We ran Stillinger-Weber (force field) on Cd4ZnSe5 (I-4m2) and found that its isotropic shear modulus μ (Hill approximation) is 30.36 GPa, its VRH-averaged elastic modulus E is 77.10 GPa, its C11 is 102.8 GPa, its C12 is 28.24 GPa, its C13 is 38.24 GPa and its C33 is 87.36 GPa.

We ran PBEsol on BaSrAg2Sb2 (P-3m1) and found that its isotropic shear modulus μ (Hill approximation) is 29.83 GPa, its VRH-averaged elastic modulus E is 73.82 GPa, its C11 is 113.3 GPa, its C12 is 40.03 GPa, its C13 is 25.04 GPa and its C33 is 51.87 GPa.

We ran PBEsol on BaSrAlTaO6 (F-43m) and found that its isotropic shear modulus μ (Hill approximation) is 110.5 GPa, its VRH-averaged elastic modulus E is 275.1 GPa, its maximum zone-centre phonon frequency ω_max of the modelled cell is 817.5 1/cm, its VRH Poisson's ratio is 0.245, its vL (polycrystal) is 6.728 km s⁻¹ and its shear sound speed (polycrystalline) is 3.911 km s⁻¹.

We ran MACE-MPA-0 (machine-learned potential) on CuPb2As3 (Cc) and found that its isotropic shear modulus μ (Hill approximation) is 12.37 GPa, its VRH-averaged elastic modulus E is 34.30 GPa, its maximum zone-centre phonon frequency ω_max of the modelled cell is 231.1 1/cm, its VRH Poisson's ratio is 0.386, its vL (polycrystal) is 3.106 km s⁻¹ and its shear sound speed (polycrystalline) is 1.339 km s⁻¹.

When HfNbMo2C4 (Cmmm) is calculated with PET-MAD-S 1.6 (machine-learned potential), the isotropic shear modulus μ (Hill approximation) is 132.0 GPa, the VRH-averaged elastic modulus E is 342.0 GPa, the VRH Poisson's ratio is 0.296, the vL (polycrystal) is 6.864 km s⁻¹, the shear sound speed (polycrystalline) is 3.697 km s⁻¹ and the Debye temperature derived from elastic moduli is 552.7 K.

When Rb2SrMgBi2 (P-4m2) is calculated with MACE-MPA-0 (machine-learned potential), the isotropic shear modulus μ (Hill approximation) is 8.88 GPa, the VRH-averaged elastic modulus E is 22.58 GPa, the C11 is 30.30 GPa, the C12 is 8.74 GPa, the C13 is 10.86 GPa and the C33 is 26.51 GPa.

We ran PBEsol on Y4SbS3 (I4/mmm) and found that its isotropic shear modulus μ (Hill approximation) is 44.51 GPa, its VRH-averaged elastic modulus E is 114.3 GPa, its C11 is 214.9 GPa, its C12 is 22.11 GPa, its C13 is 22.84 GPa and its C33 is 230.3 GPa.

When YInSe2 (R-3m) is calculated with SOGGA, the isotropic shear modulus μ (Hill approximation) is 26.14 GPa, the VRH-averaged elastic modulus E is 65.25 GPa, the C11 is 74.72 GPa, the C12 is 19.43 GPa and the C13 is 29.67 GPa.